First-principles data

[PBE+D3(BJ)] CuO (101) surface (space group P4₂/mmc), 5.0 Å film: density of states within about 0.2 eV of the Fermi level = 0.664 states/eV per atom
[DFT (PBE)] rock-salt TaC (space group Fm-3m), (001) surface, 6.7 Å film: density of states within about 0.2 eV of the Fermi level = 0.325 states/eV per atom
[DFT (PBEsol)] Ta₂NbP₃ (10-10) surface (space group P-62m), 9.9 Å film: density of states within about 0.2 eV of the Fermi level = 0.499 states/eV per atom
[rev-vdW-DF2] AgIn, (100) thin film, about 7 Å thick (on the ordered crystal's own axes), with Al for the outermost In (remark: doubtful): density of states within about 0.2 eV of the Fermi level = 0.373 states/eV per atom
[DFT (PBEsol)] rutile-type WO₂: density of states within about 0.2 eV of the Fermi level = 0.249 states/eV per atom
[DFT (PBE)] TiNbRu₄Al₂ (space group R-3m): density of states within about 0.2 eV of the Fermi level = 0.545 states/eV per atom
[PBE+D3(BJ)] ZrTe2 (space group P-3m1), sheet, 2 layers: density of states within about 0.2 eV of the Fermi level = 0.321 states/eV per atom
[PW91] D022 VAl₃ (space group I4/mmm) (remark: doubtful): density of states within about 0.2 eV of the Fermi level = 0.204 states/eV per atom
[r2SCAN meta-GGA] EuRh₂As₂ (100) surface (space group I4/mmm), 4.0 Å film: density of states within about 0.2 eV of the Fermi level = 1.075 states/eV per atom, spin polarisation near the Fermi level = 24.01 %, largest spin moment on one atom = 6.474 μB
[DFT (PBE)] fluorite-type NiSi₂ (111) surface, 6.3 Å film: density of states within about 0.2 eV of the Fermi level = 0.461 states/eV per atom
[RPBE] orthorhombic Ag₃Sn: density of states within about 0.2 eV of the Fermi level = 0.273 states/eV per atom
[DFT (PBE)] Hf₂ZrC₃ (001) surface (space group Immm), 9.8 Å film: density of states within about 0.2 eV of the Fermi level = 0.329 states/eV per atom
[DFT (PBEsol)] L12 PtNi₃ (111) surface, 10.6 Å film (remark: doubtful): density of states within about 0.2 eV of the Fermi level = 1.772 states/eV per atom
[DFT (PBEsol)] TaN (space group P-62m), (10-10) surface, 7.5 Å film: density of states within about 0.2 eV of the Fermi level = 0.374 states/eV per atom
[DFT (PBE)] ReCoSi₂ (space group P2₁): density of states within about 0.2 eV of the Fermi level = 0.410 states/eV per atom
[r²SCAN+SOC] NbAlMo (11-20) surface (space group P3m1), 4.5 Å film: density of states within about 0.2 eV of the Fermi level = 1.014 states/eV per atom